Simulation summary

DFT (PBEsol) gives TaNiAl (P-6m2) a heat of formation of -0.30 eV/atom.

DFT-LDA predicts that Fe5As (Cmmm, orthorhombic) (remark: doubtful: it includes the strain energy of another functional's geometry) has a heat of formation of -0.04 eV/atom.

PET-OMat-S (machine-learned potential) gives AlCo2Ti2 (Immm, orthorhombic) a heat of formation of -0.44 eV/atom.

WC gives InGa2B2Bi5 (R3m, rhombohedral) (remark: doubtful: it includes the strain energy of another functional's geometry) a heat of formation of 0.50 eV/atom.

DFT (PBEsol) predicts that WRh2Al3 (P4/mmm) has a heat of formation of -0.65 eV/atom.

rVV10 predicts that SnHfSe4 (C2/m, monoclinic) has a heat of formation of -0.74 eV/atom.

HSE06 hybrid DFT gives beta-W-type InNb3 a heat of formation of -0.04 eV/atom.

r2SCAN+D4 predicts that AlGaSSe2 (Cc) (remark: doubtful: it includes the strain energy of another functional's geometry) has a heat of formation of -0.88 eV/atom.

PET-MAD-S 1.6 (machine-learned potential) gives GaTlCl6 (R-3, rhombohedral) a heat of formation of -1.01 eV/atom.

r2SCAN meta-GGA predicts that Mg3Zr (P-6m2) has a heat of formation of 0.02 eV/atom.

DFT (PBEsol) predicts that Cd3PbS4 (Pm-3m) has a heat of formation of -0.51 eV/atom.

DFT (PBEsol) gives CaNaP (P-62m, hexagonal) a heat of formation of -0.80 eV/atom.